Calculated properties

- amorphous InGaZnO4, O atom (of a hydroxyl; neighbours Zn at 2.00 Å (which has 5 O), Zn at 2.07 Å (4 O), In at 2.16 Å (6 O); H at 0.994 Å; 0.99 Å from the defect) at interstitial H (charge +1; as a hydroxyl; nearest metals Zn at 2.3 Å, Zn at 2.4 Å, Zn at 2.5 Å, In at 2.5 Å and In at 2.7 Å), 1 eV broadening, energy scale calibrated to ZnO's measured peak: r²SCAN with half a core hole (remark: not checked against measurements; a learned potential made the glass) peak cross-section of the O K-edge absorption (1st of 2 peaks) 1.07 Mb, peak cross-section of the O K-edge absorption (2nd of 2 peaks) 1.47 Mb